Computed values

Task: estimate the DFT-PBEsol result for neutral U on the Mn site in Ba$_2$MnO$_6$U (space group Fm$\bar{3}$m) (40-atom supercell, referenced to the pure elements).
Answer: energy of formation -3.29 eV

Q: What does DFT-r2SCAN give for In substituting for Al in Al$_2$GaY (space group P4/mmm) (1 of 16 replaced)?
A: The mean density of states in a window of roughly ±0.4 eV centred on E$_F$ is 0.323 states/eV per atom.

Q: What does PBEsol+U give for the neutral F vacancy in F$_6$KNaTi (space group P312) (supercell of 27 atoms)?
A: The net μ$_{spin}$ per cell is 1 μ_B and the largest on-site spin moment is 0.935 μ_B.

Q: What does AM05 give for neutral Te on the Pb site in CdPb$_2$Te$_3$ (space group Immm) (30-atom supercell, referenced to the pure elements) (remark: doubtful: it includes the strain energy of another functional's geometry)?
A: The energy of formation is 1.52 eV.

Q: What does DFT-HSE06 give for the (11-20) surface of Al2BP2As (space group P3m1) (7.4 Å film)?
A: The calculated min. direct gap is 1.703 eV.

Q: What does DFT-r2SCAN give for S$_4$TiZr (space group P2/m)?
A: The electron band mass is 0.60 mₑ.

Q: What does r²SCAN+SOC give for Ge substituting for Si (4-fold site) in Sr2Cu4ZnSi3 (space group C222) (1 in 9)?
A: The mean density of states in a window of roughly ±0.4 eV centred on E$_F$ is 0.381 states/eV per atom.

Q: What does DFT (LDA) give for Bi substituting for Sn in O$_3$SnTi (space group P$\bar{1}$) (1 of 6 replaced) (remark: doubtful: it includes the strain energy of another functional's geometry)?
A: The substitutional energy is 1.95 eV.

Q: What does SevenNet-0 (machine-learned potential) give for Ga substituting for Bi in Bi2O2Te (space group I4/mmm) (1 in 10)?
A: The substitutional energy is -0.32 eV.

Q: What does DFT-PBEsol give for a neutral native Al interstitial in AlCCrHf (space group P$\bar{6}$m2) (supercell of 32 atoms)?
A: The mean density of states in a window of roughly ±0.4 eV centred on E$_F$ is 0.588 states/eV per atom, the spin polarisation near the Fermi level is 13.90 % and the largest on-site spin moment is 1.156 μ_B.

Q: What does PET-MAD-S 1.6 (machine-learned potential) give for CsPdRbS$_2$ (space group Imm2)?
A: The lowest zone-centre optic mode frequency (negative when imaginary) is 48.85 1/cm.

Q: What does DFT-PBEsol give for Zn3Ta2NbF18 (space group Immm) (remark: doubtful: the cell and its end members may not have kept one structure)?
A: The ΔH$_{mix}$ relative to ZnNbF$_6$ (Fm$\bar{3}$m) and ZnTaF$_6$ (Fm$\bar{3}$m) is -6.446 meV/atom.